Crystal & Space group & Case & Theory & Atomic volume [Å3/atom] \\
\hline
CoCu$_6$Pt & P$\bar{6}$m2 & -1.5% biaxial strain in the (0001) plane & DFT (PBE) & 12 \\